Calculated properties

Q: What does r2SCAN with HSE06 band edges give for interstitial Mn in beta-Si3N4 (P63/m) (with the pure elements as reservoirs) (remark: a lower state may be missing; not checked against measurements)?
A: The formation energy with Fermi level in mid gap is 3.38 eV and the most stable charge with Fermi level in mid gap is 1 e.

Task: estimate the rev-vdW-DF2//r2SCAN+rVV10 result for MoCl5 adsorbed on a full inhibitor layer of acetone (bound by acetone → C3H5O* + ½ H2; 4.6 per nm²), less one molecule per cell, on Mo(110) (clean surface) (in-plane cell area 1.54 nm²) (remark: not checked against measurements; the inhibitors move aside, over an unknown barrier).
Answer: molecular adsorption energy (negative if bound) -4.26 eV

Task: estimate the r2SCAN+rVV10 result for a SrRuO3/t-PbTiO3 (P4mm)/SrRuO3 (001) junction with SrO-terminated electrodes at zero bias (short circuit) (21 cation planes thick, ending in TiO2, cubic perovskite SrRuO3 strained to fit the film, abrupt single-domain model, planes counted from the interface that the polarization points away from) (remark: not checked against measurements).
Answer: mean cation Bader charge in cation plane 19 2.32 e, mean cation Bader charge in cation plane 20 1.43 e and mean cation Bader charge in cation plane 21 2.29 e

Task: estimate the DD-r2SCAN + one-dimensional multiphonon theory with HSE06 coupling result for C_i in 2H-AlN (spin magnetic moments of 1 and 0 μB in charge states -1 and -2, respectively, metastable in charge state -2) (remark: such values missed their lab check badly, and real capture can be far faster).
Answer: direct multiphonon capture cross-section at 300 K (electron capture at charge -1) 2.9e-17 cm²

Task: estimate the LC-ωPBE-D3(BJ)/SMD//B3LYP-D4 result for the aqueous reaction NH2OH + Si(OH)3(SiH3) → Si(OH)3(ONH2) + SiH4 (undissociated molecules at 1 mol/L in pure water, no explicit solvent) (remark: checked against only a few measurements).
Answer: Gibbs energy of reaction at 25 °C -100.2 kJ/mol

Q: What does DFT (r2SCAN) give for a Zn atom (bonded to 4 O; to 5 O without the defect; 2.58 Å from the defect) at an O vacancy (charge +2; the missing O was bonded to 2 Ga and 1 Zn; nearest metals Ga at 2.3 Å, Zn at 2.6 Å, Ga at 3.0 Å, Ga at 3.4 Å and Zn at 3.4 Å) in amorphous InGaZnO4 (remark: not checked against measurements; a learned potential made the glass; without the cell's charged background, about 0.2 eV higher per unit of positive charge; with the core hole its sign may differ)?
A: The initial-state Zn 1s binding-energy shift (relative to its element's mean in the defect-free film) is 0.47 eV and the initial-state Zn 1s binding-energy shift (relative to the same atom without the defect) is 0.42 eV.

Task: estimate the ωB97M-V//r2SCAN+rVV10 result for F2 on NH2/H-terminated Si(100)-(2×1), one of each per dimer, with the NH2 groups all on one side of the dimer row (coverage 0.85 per nm², reacted: split into 2 × F (on Si), 1 F-F bond opened) (remark: not checked against measurements).
Answer: reactive adsorption energy from the gas (negative if exothermic) -8.43 eV

Task: estimate the DFT (r2SCAN) result for a Ga atom (bonded to 5 O; 2.45 Å from the defect) at interstitial H (charge +1; as a hydroxyl; nearest metals Ga at 2.4 Å, Ga at 2.4 Å, Ga at 2.7 Å, Ga at 2.8 Å and Ga at 3.0 Å) in amorphous In-Ga oxide (In:Ga = 1:2) (remark: not checked against measurements; a learned potential made the glass; includes a lasting rearrangement of the glass; without the cell's charged background, about 0.2 eV higher per unit of positive charge; with the core hole its sign may differ).
Answer: initial-state Ga 1s binding-energy shift (relative to its element's mean in the defect-free film) -0.28 eV and initial-state Ga 1s binding-energy shift (relative to the same atom without the defect) 0.18 eV

Q: What does r2SCAN+rVV10 give for the reaction 1/2 F2(g) → F(surface) on F-adsorbed TiN(100) (θ = 11.2 F/nm², initially adsorbate-free surface) (0.71 nm² slab cell) (remark: not checked against measurements; the slab may be too thin)?
A: The mean reaction energy (from zero up to this coverage) is -4.32 eV and the mean reaction energy (from 8.4 per nm² up to this coverage) is -4.10 eV.

Task: estimate the r2SCAN+rVV10 result for pyridine adsorbed on bare monoclinic HfO2(-111) (molecular adsorbate, areal density 0.76 nm⁻²).
Answer: shortest bond from adsorbate N to surface Hf 2.37 Å

Task: estimate the harmonic transition-state theory on rev-vdW-DF2 result for CH3CHCHCH2(ads) → CH2CHCHCH2(ads) + H(ads) on the Ru(10-15) surface (remark: this method missed its lab check on barriers).
Answer: log10 of the forward rate constant in s⁻¹ (200 °C) 12.9, log10 of the forward rate constant in s⁻¹ (300 °C) 12.9, log10 of the forward rate constant in s⁻¹ (400 °C) 12.8 and log10 of the backward rate constant in s⁻¹ (300 °C, per site at unit coverages) 7.1

Q: What does HSE06+rVV10 on r2SCAN+rVV10 geometries give for single Pd atom on freestanding monolayer h-BN with a tetravacancy (one N and its three nearest neighbours missing) (remark: not checked against measurements; the top is a crossing of two electronic states; assumes that the spin changes freely; leaving the opening costs more)?
A: The barrier to pass through the sheet from where it lands is 0.04 eV.

Q: What does transition-state theory on optB88-vdW//r2SCAN+rVV10 give for the reaction O-H* + HfCl4 → O-HfCl3* + HCl on SiO2(101) (α-cristobalite, 4.9 single SiOH/nm²) (in-plane cell area 1.63 nm², pressure of the gas 10 Pa) (remark: r2SCAN+rVV10 missed its lab check on sticking probabilities; a higher saddle may lie on the way)?
A: The log10 of the net rate per site in s⁻¹, ignoring competing reactions (150 °C) is 4.2, the log10 of the net rate per site in s⁻¹, ignoring competing reactions (250 °C) is 4.1, the log10 of the net rate per site in s⁻¹, ignoring competing reactions (350 °C) is 4.1 and the log10 of the net rate per site in s⁻¹, ignoring competing reactions (450 °C) is 4.0.

Task: estimate the rev-vdW-DF2//r2SCAN+rVV10 result for the reaction Cl* + H* → HCl(g) (recombinative desorption) at neighbouring atoms of two dimers in one row (Si-Cl and Si-H) on H-passivated Si(001)-2×1, except at the reaction site, with a single Sb atom in the closest non-bonded top-layer site of the same type (no Sb–H bond, A = 2.36 nm²) (remark: not checked against measurements).
Answer: reaction energy (to the separated products) 3.10 eV, reaction energy (to the adsorbed products, before desorption) 2.92 eV and desorption energy of the gaseous product 0.18 eV

Q: What does rev-vdW-DF2 on r2SCAN+rVV10 geometries give for the reaction Si-O + NH3 → Si-NH2 + H-O of one molecule with one Si-O bond in phosphorus-doped oxide (PSG) with 1 P per 8 Si (Si32P4O74 cell) (one bond chosen as representative, 1.61 Å long, coordination 4 O at the attacked Si and 2 Si at the leaving O, angle at that O 156°) (remark: not checked against measurements; the glass is a bond-switching model)?
A: The energy of the molecule beside the bond before it reacts (relative to the free gas and the empty glass) is 0.00 eV.

Task: estimate the DFT (PBEsol) result for polar orthorhombic (Pca21) Hf0.5Zr0.5O2 with La on 6.25% of the cation sites, Si on 3.12% of the cation sites and compensating vacancies on 1.56% of the O sites (stress-free, one quasi-random Zr15Hf14La2SiO63 cell) (remark: not checked against measurements).
Answer: lattice constant a 5.263 Å, lattice constant b 5.068 Å and lattice constant c 5.123 Å

Task: estimate the transition-state theory on r2SCAN+rVV10 result for the etch step (*Ge)GeF3 + HF(g) + H2O(g) → *GeH + GeF4(g) + H2O(g) (HF breaking the last Ge-Ge back bond, with H2O as the proton's relay; once the site has reacted with 2 HF) on (100)-(2×1) Si0.5Ge0.5 with one H on each dimer atom (1.22 nm² slab cell) (remark: this method missed its lab check on barriers; one random arrangement of the alloy).
Answer: log10 of the rate constant of crossing the barrier in s⁻¹ (from the adsorbed state, 25 °C) -20.1, log10 of the rate constant of crossing the barrier in s⁻¹ (from the adsorbed state, 250 °C) -6.7 and log10 of the rate constant of crossing the barrier in s⁻¹ (from the adsorbed state, 600 °C) 0.4

Q: What does hybrid DFT (HSE06) give for Nb_Al in corundum (Al2O3)?
A: The distance from the Nb atom to its nearest neighbour, O (charge -1) is 2.10 Å and the displacement of the Nb atom from the lattice site (charge -1) is 0.02 Å.

Q: What does DFT (PBEsol) give for lutetium-on-aluminum-site plus aluminum monovacancy pair in LuAl2 (Fd-3m, cubic) (remark: not checked against measurements)?
A: The binding energy (positive if they attract) (Al vacancy and Lu on Al's site) is 0.36 eV.

Q: What does harmonic transition-state theory on RPBE//rev-vdW-DF2 give for the reaction NH3* + Cl* → NH2* + HCl* on Ni/Si-terminated NiSi(010) (axes b < a < c)?
A: The log10 of the backward rate constant in s⁻¹ (300 °C, per site at unit coverages) is 13.1.

Q: What does r2SCAN+rVV10 give for wurtzite Al0.67Sc0.33N co-doped with Ca on 2.08% of cation sites and O on 2.08% of anion sites (0 GPa, Al31Sc16CaN47O quasirandom supercell, single configuration)?
A: The volume per cation site is 23.20 Å³, the c/a ratio is 1.522 and the mean internal parameter u is 0.3973.

Q: What does DFT (r2SCAN) give for interstitially incorporated Al in amorphous Nb2O5 (charge state +3, averaged over cells) (remark: not checked against measurements; a learned potential made the glass)?
A: The barrier to migrate 10 Å from its lowest site is 2.02 eV.

Task: estimate the transition-state theory on r2SCAN+rVV10 result for a lone Cu atom adsorbed on H-covered Ge(100)-2×1 (two H per dimer, one on each Ge atom) (remark: this method missed its lab check on barriers; the adatom is metastable, as it's lower once it enters or rearranges the surface).
Answer: rate per path of hopping in the second easiest direction (25 °C) 830000 s⁻¹, rate per path of hopping in the second easiest direction (100 °C) 1.6e+07 s⁻¹, rate per path of hopping in the second easiest direction (250 °C) 4.4e+08 s⁻¹ and rate per path of hopping in the second easiest direction (400 °C) 2.8e+09 s⁻¹

Task: estimate the r2SCAN+rVV10 result for Zr adatom on free-standing monovacancy graphene (one C atom missing) (in its adsorbed configuration).
Answer: Bader charge of Zr 1.72 e, Hirshfeld moment of Zr 0.00 μB, net spin moment 0 μB and shortest Zr-C distance 2.05 Å